{"compound": "cubic MgO", "space_group": "Fm3̄m", "system": "O monovacancy paired with a Ga-on-Mg substitution, charge 0, spin 1/2, about C4v symmetry, nucleus: Mg with 5 O at 2.06 to 2.11 Å, 4.03 Å from the atom with the most spin", "method": "r²SCAN on HSE06 geometries", "remark": "the isotropic part lacks core polarization", "isotropic ²⁵Mg hyperfine coupling a [MHz]": -43.9, "axial ²⁵Mg hyperfine coupling b (A∥ = a + 2b) [MHz]": -2.84}